First-principles data

[r2SCAN+rVV10] ZnB₄N₄ (space group P3̄m1): contrast of the reflectance between polarisations at 1550 nm = 84 points